First-principles data

MACE-MPA-0 (machine-learned potential) predicts that Ag₂HgS₄Sn (I4̄2m) (-0.5% [001] uniaxial strain) has an E_strained − E_unstrained of 0.039 meV atom⁻¹ and a uniaxial stress σ (positive in tension) of -0.092 GPa.

MS-B86bl gives Hf₃O₈W (Immm) (constrained to the Ir₃WO₈ lattice) a D(E) averaged from about 0.4 eV below to about 0.4 eV above E_F of 0.459 states/eV per atom.

r²SCAN predicts that NbNi6Si (P-6m2) (on the lattice of NbNi6Ga) has a phonon-induced electrical resistivity parallel to the basal plane at room temperature of 38.60 μΩ cm, a 300 K lattice-scattering resistivity along c of 10.93 μΩ cm, an electron-phonon coupling constant λ of 0.142 and an electron mean free path λ (300 K) of 10.09 nm.

r²SCAN gives Co₃HfIn₃Zn₃Zr₂ (Imm2) (biaxially strained by +1.5% in the (001) plane, cell otherwise fixed) a mean nearest-neighbor separation of 2.761 Å, a shortest Hf–neighbor distance in the first coordination shell of 2.744 Å and a maximum first-shell Hf–neighbour separation r_max of 2.762 Å.

LDA+U gives Sr2CuInO3S (P4/nmm) an electron effective mass m* of 0.24 m_e.

HSE06 predicts that O₂TeZn₃ (Cmc2₁) has a calculated energy gap of 1.5 eV.

HLE17 gives 3R-S₂W (R3m) (+1% strain along [112̄0], no Poisson relaxation) a calculated energy gap of 1.1 eV. Experimentally, unstrained S2W (3R, R3m) has an optical gap of 2.07 eV.

PBEsol gives As₂CaMgNa₂ (P4̄m2) a wavenumber of the lowest-lying optical phonon at the Brillouin zone centre (negative if imaginary) of 30.77 1/cm.

GFN1-xTB (tight binding) predicts that As₂Ga₃InP₂ (P3m1) (at 4 GPa) has a wavenumber of the lowest-lying optical phonon at the Brillouin zone centre (negative if imaginary) of 25.09 1/cm.

HSE06+D3(BJ) predicts that OS₂SbY (P4/nmm) has a wavenumber of the lowest-lying optical phonon at the Brillouin zone centre (negative if imaginary) of -174.5 1/cm.

LDA predicts that CuS (F4̄3m) has a D(E) averaged from about 0.4 eV below to about 0.4 eV above E_F of 0.735 states/eV per atom and a highest Γ-point phonon frequency of the simulation cell of 330.8 1/cm.

PBEsol predicts that Ba₂O₇Sb₂ (Imma) has a volume of 15 Å³ per atom.

revTPSS gives NbTa₂W₅ (P4̄m2) a volume of 16 Å³ per atom.

r²SCAN predicts that cubic AlSb (+2% [110] uniaxial strain) has a wavenumber of the lowest-lying optical phonon at the Brillouin zone centre (negative if imaginary) of 309.4 1/cm, a mean phonon thermal conductivity κ_ph at a temperature of 300 K of 63.03 W/m·K and a mean phonon thermal conductivity κ_ph at room temperature, excluding phonon-isotope scattering of 67.25 W/m·K. In experiments on unstrained AlSb (F-43m), the thermal conductivity is 0.6 W/(cm K) (298 K, lattice part).

PBEsol gives O₃RaZr (Pm3̄m) a static k value of 53.

HSE06 gives CaCu₃Ti₂ (P4/mmm) a calculated energy gap of 0.0 eV.

r2SCAN+rVV10 gives SrGe2Cl6 (C2/m) an E_f of -1.5 eV atom⁻¹.

SCAN+rVV10 gives S₃Se₅W₄ (P3m1) an E_f of -0.7 eV atom⁻¹.

PBEsol gives CN₂Nb₂Ru₂ (Imm2) a volume of 11 Å³ per atom.

HSE06 predicts that GeSi₇ (Cm) ((001) plane strained biaxially by -0.8%) has an a of 12.72 Å, a b-axis length of 3.836 Å, a c of 6.720 Å, a density ρ of 2.768 g/cm3, a mean nearest-neighbor separation of 2.348 Å and a shortest Si–neighbor distance in the first coordination shell of 2.340 Å.

SCAN predicts that RbGaTe2 (I4/mcm) has a calculated minimum direct energy gap of 1.448 eV.

HSE06 gives AlNbO₄ (P2/c) a calculated energy gap of 4.7 eV.

MACE-MPA-0 (machine-learned potential) predicts that Ba₃OZn (Pm3̄m) has a G_VRH of 15.15 GPa, a VRH Young's modulus of 38.19 GPa, an elastic stiffness c11 of 45.74 GPa, an elastic stiffness c12 of 16.93 GPa, an elastic stiffness c44 of 15.67 GPa and a Poisson's ratio (Voigt–Reuss–Hill average) of 0.260.

PBEsol gives N₈SiSn₅ (Pm) (remark: doubtful) a hole conductivity effective mass (directional harmonic mean) of 1.616 m_e.

TM gives CCl₂In₂ (P3̄m1) a volume of 19 Å³ per atom.

PBEsol gives CaCs₂SSe₃Zn₂ (Cm) a Debye temperature from elastic wave velocities of 211.4 K.

SevenNet-0 (machine-learned potential) gives VIrRh (P63/mmc) an elastic stiffness c44 of 28.27 GPa, a Poisson's ratio (Voigt–Reuss–Hill average) of 0.423, an aggregate compressional wave velocity V_P of 4.803 km s⁻¹, an aggregate shear-wave velocity V_S of 1.758 km s⁻¹ and a Debye temperature from elastic wave velocities of 246.5 K.

HSE06 predicts that LaBi2O4Br (P4/mmm) (remark: without LO-TO splitting) has an ω_max(Γ) of 524 1/cm.

r2SCAN+D3(BJ)-ATM predicts that TeSe3O (P1) (-2% biaxial strain in the (010) plane) has a volume of 25 Å³ per atom.

WC predicts that Ga₂La₃ (I4/mmm) has a D(E) averaged from about 0.2 eV below to about 0.2 eV above E_F of 1.087 states/eV per atom.

PET-OMat-S (machine-learned potential) gives CN₃TaZr₃ (Pmm2) a B_0 of 252 GPa.

r²SCAN predicts that CdAs2 (I4122) (-0.8% uniaxial strain along [001]) has a calculated minimum direct energy gap of 1.213 eV.